Simulation summary

When the reactant complex of the gas-phase protolysis YCl3 + CH3OH → Y(CH3O)Cl2 + HCl (singlet) is calculated with ωB97X-D3(BJ), the S − S(separated reactants) at 298 K and 1 bar is -125.9 J/(mol K) and the Hirshfeld partial charge summed over the first reactant's atoms is -0.30 e. We ran ωB97X-D3(BJ) on an intermediate (IM) formed from MoO2Cl2 and GeH2 en route to the insertion product MoO2(GeH2Cl)Cl in the gas phase (singlet, with both the old and the new bonds) and found that its S − S(separated reactants) at 298 K and 1 bar is -156.1 J/(mol K) and its Hirshfeld partial charge summed over the first reactant's atoms is -0.19 e. When the reactant complex of the gas-phase abstraction Ir(EtCp)(CO)2 + O → Ir(cyclo[C(CH2CH2)CHCHCHCH])(CO)2 + OH (triplet) is calculated with ωB97X-D3(BJ), the S − S(separated reactants) at 298 K and 1 bar is -117.2 J/(mol K), the iridium–oxygen interatomic distance for the additional bond joining the reactants is 2.37 Å, the Ir–O Mayer BO (additional inter-reactant bond) is 0.47, the Hirshfeld partial charge summed over the first reactant's atoms is 0.29 e and the total spin population on the atoms of the first reactant is 0.58. We ran ωB97X-D3(BJ) on a ligand-exchange intermediate for WH3Cl2(g) + AlH3(g) → WH4Cl(g) + AlH2Cl(g) (doublet, with both the old and the new bonds) and found that its S − S(separated reactants) at 298 K and 1 bar is -156.8 J/(mol K), its tungsten–aluminum interatomic distance for the additional bond joining the reactants is 2.56 Å, its W–Al Mayer BO (additional inter-reactant bond) is 0.50, its tungsten–hydrogen interatomic distance for the additional bond joining the reactants is 1.97 Å, its W–H Mayer BO (additional inter-reactant bond) is 0.34 and its Hirshfeld partial charge summed over the first reactant's atoms is -0.18 e. We ran ωB97X-D3(BJ) on the product complex of the gas-phase silylation Ta((CH3)3CN)(N(CH3)2)3 + SiH2Cl2 → Ta((CH3)3CN)(N(CH3)2)2(SiHCl2) + HN(CH3)2 (singlet) and found that its S − S(separated reactants) at 298 K and 1 bar is -177.9 J/(mol K) and its Hirshfeld partial charge summed over the first reactant's atoms is 0.16 e. When the product complex of the gas-phase protolysis Ir(cod)Cp + CH3OH → Ir(CH3O)(cod) + CpH (singlet; cod: 1,5-cyclooctadiene) is calculated with ωB97X-D3(BJ), the S − S(separated reactants) at 298 K and 1 bar is -172.1 J/(mol K) and the Hirshfeld partial charge summed over the first reactant's atoms is 0.20 e. When the reactant complex of the gas-phase ligand exchange Ni(CH2CHCH2)Cp + In(CH3)3 → Ni(CH3)Cp + In(CH2CHCH2)(CH3)2 (singlet) is calculated with ωB97X-D3(BJ), the S − S(separated reactants) at 298 K and 1 bar is -197.9 J/(mol K) and the Hirshfeld partial charge summed over the first reactant's atoms is 0.16 e. When the product complex of the gas-phase ligand exchange NiCl2 + In(CH3)3 → Ni(CH3)Cl + In(CH3)2Cl (triplet) is calculated with ωB97X-D3(BJ), the S − S(separated reactants) at 298 K and 1 bar is -157.0 J/(mol K), the chlorine–indium interatomic distance for the additional bond joining the reactants is 2.57 Å, the Cl–In Mayer BO (additional inter-reactant bond) is 0.42, the Hirshfeld partial charge summed over the first reactant's atoms is -0.10 e and the total spin population on the atoms of the first reactant is 1.78. When the product complex (PC) for the ligand exchange Mo(CH3)3F3(g) + Al(CH3)3(g) → Mo(CH3)4F2(g) + Al(CH3)2F(g) (singlet) is calculated with ωB97X-D3(BJ), the S − S(separated reactants) at 298 K and 1 bar is -209.1 J/(mol K), the fluorine–aluminum interatomic distance for the additional bond joining the reactants is 1.80 Å, the F–Al Mayer BO (additional inter-reactant bond) is 0.59 and the Hirshfeld partial charge summed over the first reactant's atoms is 0.03 e. When the reactant complex of the gas-phase abstraction Ir(Me-amd)(CO)2 + NH2 → Ir(CH3NC(CH2)NCH3)(CO)2 + NH3 (doublet; Me-amd: N,N'-dimethylacetamidinate) is calculated with ωB97X-D3(BJ), the S − S(separated reactants) at 298 K and 1 bar is -119.1 J/(mol K), the Hirshfeld partial charge summed over the first reactant's atoms is 0.01 e and the total spin population on the atoms of the first reactant is 0.01. When an intermediate of the gas-phase ligand exchange Si(OCH3)4 + SiH3N(CH3)2 → Si(N(CH3)2)(OCH3)3 + SiH3OCH3 (singlet, with both the old and the new bonds) is calculated with ωB97X-D3(BJ), the S − S(separated reactants) at 298 K and 1 bar is -222.2 J/(mol K) and the Hirshfeld partial charge summed over the first reactant's atoms is -0.10 e. When the product complex of the gas-phase ligand exchange Al(CH3)2Cl + Al(N(CH3)2)3 → Al(N(CH3)2)(CH3)Cl + Al(N(CH3)2)2(CH3) (singlet) is calculated with ωB97X-D3(BJ), the S − S(separated reactants) at 298 K and 1 bar is -221.5 J/(mol K), the aluminum–nitrogen interatomic distance for the additional bond joining the reactants is 1.94 Å, the Al–N Mayer BO (additional inter-reactant bond) is 0.67 and the Hirshfeld partial charge summed over the first reactant's atoms is -0.20 e. We ran ωB97X-D3(BJ) on the product complex (PC) for the ligand exchange GeH2Cl2(g) + AlH3(g) → GeH3Cl(g) + AlH2Cl(g) (singlet) and found that its S − S(separated reactants) at 298 K and 1 bar is -128.5 J/(mol K), its chlorine–aluminum interatomic distance for the additional bond joining the reactants is 2.45 Å, its Cl–Al Mayer BO (additional inter-reactant bond) is 0.42 and its Hirshfeld partial charge summed over the first reactant's atoms is 0.03 e. When the reactant complex (RC) of the protolysis In(NH2)F2(g) + NH3(g) → In(NH2)2F(g) + HF(g) (singlet) is calculated with ωB97X-D3(BJ), the S − S(separated reactants) at 298 K and 1 bar is -136.7 J/(mol K) and the Hirshfeld partial charge summed over the first reactant's atoms is -0.29 e. We ran ωB97X-D3(BJ) on the reactant complex of the gas-phase protolysis In(CH3O)(CH3)2 + CH3OH → In(CH3O)2(CH3) + CH4 (singlet) and found that its S − S(separated reactants) at 298 K and 1 bar is -157.3 J/(mol K), its oxygen–hydrogen interatomic distance for the additional bond joining the reactants is 1.74 Å, its O–H Mayer BO (additional inter-reactant bond) is 0.12 and its Hirshfeld partial charge summed over the first reactant's atoms is -0.08 e. When the reactant complex of the gas-phase oxygen transfer Cu(acac) + N2O → CuO(acac) + N2 (singlet; acac: acetylacetonate) is calculated with ωB97X-D3(BJ), the S − S(separated reactants) at 298 K and 1 bar is -135.3 J/(mol K), the Cu–N bond length for the shorter additional bond between the two reactants is 1.89 Å, the bond order (Mayer) of the shorter extra copper–nitrogen bond joining the two reactants is 0.40, the copper–nitrogen interatomic distance (longer additional reactant–reactant bond) is 3.01 Å, the Mayer bond order of the longer additional Cu-N bond between the two reactants is 0.12 and the Hirshfeld partial charge summed over the first reactant's atoms is -0.05 e.